{"compound": "U₂Pt₂In", "space_group": "P4/mbm", "method": "r2SCAN", "formation energy from the elements [eV atom⁻¹]": -0.80}
{"compound": "EuCuScTe3", "space_group": "Cmcm", "method": "r²SCAN+rVV10", "formation energy from the elements [eV atom⁻¹]": -1.29}
{"compound": "Li₃CuU₂S₆", "space_group": "P1̄", "method": "r2SCAN", "formation energy from the elements [eV atom⁻¹]": -1.50}
{"compound": "Bi₂SnS₄", "space_group": "Pnma", "method": "r²SCAN+rVV10", "formation energy from the elements [eV atom⁻¹]": -0.45}
{"compound": "MnRuIr₂", "space_group": "I4/mmm", "method": "r2SCAN", "formation energy from the elements [eV atom⁻¹]": -0.20}
{"compound": "PbSnI₄", "space_group": "C2/m", "method": "r²SCAN+rVV10", "formation energy from the elements [eV atom⁻¹]": -0.63}
{"compound": "CoPd₂Cu", "space_group": "R3̄m", "method": "r2SCAN", "formation energy from the elements [eV atom⁻¹]": 0.02}
{"compound": "Sc₄PdPt₂Zn", "space_group": "R3̄m", "method": "r2SCAN", "formation energy from the elements [eV atom⁻¹]": -1.01}
{"compound": "Rb₃Na₂InF₉", "space_group": "P3̄m1", "method": "r2SCAN", "formation energy from the elements [eV atom⁻¹]": -2.77}
{"compound": "BaNi₄As₂", "space_group": "R3̄m", "method": "r2SCAN", "formation energy from the elements [eV atom⁻¹]": -0.49}
{"compound": "ThIrIn5", "space_group": "P4/mmm", "method": "r2SCAN", "formation energy from the elements [eV atom⁻¹]": -0.45}
{"compound": "Sb₃AsS₆", "space_group": "P2₁/m", "method": "r²SCAN+rVV10", "formation energy from the elements [eV atom⁻¹]": -0.21}
{"compound": "Sc₁₀As₃P₃", "space_group": "P6̄2m", "method": "r2SCAN", "formation energy from the elements [eV atom⁻¹]": -1.27}
{"compound": "Rb₂K₄Co₂O₅", "space_group": "P4₂/mnm", "method": "r²SCAN+U", "formation energy from the elements [eV atom⁻¹]": -1.36}
{"compound": "AgCu₂F₈", "space_group": "I222", "method": "r2SCAN", "formation energy from the elements [eV atom⁻¹]": -1.44}
{"compound": "KZnAsCl6", "space_group": "P312", "method": "r²SCAN+rVV10", "formation energy from the elements [eV atom⁻¹]": -1.34}
{"compound": "Ni₂IrGa", "space_group": "P4/mmm", "method": "r2SCAN", "formation energy from the elements [eV atom⁻¹]": -0.24}
{"compound": "LiNiPdO₄", "space_group": "Imma", "method": "r²SCAN+U", "formation energy from the elements [eV atom⁻¹]": -1.17}
{"compound": "Cs₅LiBi₂", "space_group": "P6₃/mmc", "method": "r²SCAN+rVV10", "formation energy from the elements [eV atom⁻¹]": -0.53}
{"compound": "Ca₂Zn₃Al₅", "space_group": "P4̄m2", "method": "r2SCAN", "formation energy from the elements [eV atom⁻¹]": -0.28}
{"compound": "Rb₂LiVCl₆", "space_group": "C2/m", "method": "r²SCAN+U+rVV10", "formation energy from the elements [eV atom⁻¹]": -1.98}
{"compound": "Li₂NiMn₂O₆", "space_group": "Cmce", "method": "r²SCAN+U", "formation energy from the elements [eV atom⁻¹]": -1.88}
{"compound": "Sr₂PdPt", "space_group": "P2₁/m", "method": "r2SCAN", "formation energy from the elements [eV atom⁻¹]": -0.75}
{"compound": "Y₄GeTeS₂", "space_group": "P2/m", "method": "r2SCAN", "formation energy from the elements [eV atom⁻¹]": -1.81}
{"compound": "Sn2Se3", "space_group": "Pnma", "method": "r²SCAN+rVV10", "formation energy from the elements [eV atom⁻¹]": -0.43}
{"compound": "Pd2RhS4", "space_group": "Imma", "method": "r2SCAN", "formation energy from the elements [eV atom⁻¹]": -0.44}
{"compound": "Rb₂Cd₂Si₂O₇", "space_group": "P3̄1m", "method": "r2SCAN", "formation energy from the elements [eV atom⁻¹]": -2.25}
{"compound": "Pd12In3Al", "space_group": "P4/mmm", "method": "r2SCAN", "formation energy from the elements [eV atom⁻¹]": -0.50}
{"compound": "Cs5UO6", "space_group": "C2/m", "method": "r2SCAN", "formation energy from the elements [eV atom⁻¹]": -2.15}
{"compound": "C₁₉H₁₅NOS₂", "space_group": "P2₁", "method": "r²SCAN+rVV10", "formation energy from the elements [eV atom⁻¹]": -0.04}
{"compound": "hydrazine bisborane (H₁₀B₂N₂)", "space_group": "Pc", "method": "r²SCAN+rVV10", "formation energy from the elements [eV atom⁻¹]": -0.36}
{"compound": "Pt₁₂CuIn₃", "space_group": "P4/mmm", "method": "r2SCAN", "formation energy from the elements [eV atom⁻¹]": -0.34}